r²SCAN predicts that Sn3Ag2Se6 (C2/m) has a dip position in the reflection spectrum of 430 nm and a R_min at the reflectivity dip of 34 %.
r²SCAN gives Pt4YCaSi4 (P4mm) a dip position in the reflection spectrum of 440 nm and a R_min at the reflectivity dip of 33 %.
r²SCAN predicts that InMn4C2As (P-6m2) has a dip position in the reflection spectrum of 690 nm and a R_min at the reflectivity dip of 50 %.
r²SCAN predicts that BePt4Pa2Si3 (P-4m2) has a dip position in the reflection spectrum of 700 nm and a R_min at the reflectivity dip of 53 %.
r²SCAN gives Al5Ag3Ca2 (Ibam) a dip position in the reflection spectrum of 460 nm and a R_min at the reflectivity dip of 46 %.
r2SCAN+rVV10 gives PdCsTe (C2/m) a dip position in the reflection spectrum of 530 nm and a R_min at the reflectivity dip of 15 %.
r²SCAN gives AlRh3Y2 (R-3m) a dip position in the reflection spectrum of 610 nm and a R_min at the reflectivity dip of 55 %.
r²SCAN predicts that Y2Pt2In (P4/mbm) has a dip position in the reflection spectrum of 400 nm and a R_min at the reflectivity dip of 43 %.
r2SCAN+rVV10 gives Y3As2 (P-3m1) a dip position in the reflection spectrum of 510 nm and a R_min at the reflectivity dip of 21 %.
r²SCAN predicts that Sn4AgRu (I4/mcm) has a dip position in the reflection spectrum of 690 nm and a R_min at the reflectivity dip of 52 %.
r²SCAN gives Zn3RbF9 (P6/mmm) a dip position in the reflection spectrum of 620 nm and a R_min at the reflectivity dip of 25 %.
r²SCAN predicts that InIrSc (P-62m) has a dip position in the reflection spectrum of 670 nm and a R_min at the reflectivity dip of 40 %.